Calculated properties

Task: estimate the ωB97X-D3(BJ) result for the gas-phase ligand-exchange TS for SiBr4 + TiCl4 → SiBr3Cl + TiBrCl3 (on the singlet surface).
Answer: Si-Br distance (breaking bond) 2.46 angstrom, MBO(Si–Br) for the breaking bond 0.70, Ti-Cl distance (breaking bond) 2.45 angstrom, MBO(Ti–Cl) for the breaking bond 0.62, interatomic distance R(Si-Cl) of the incipient bond 2.28 angstrom and forming-bond Si-Cl Mayer BO 0.72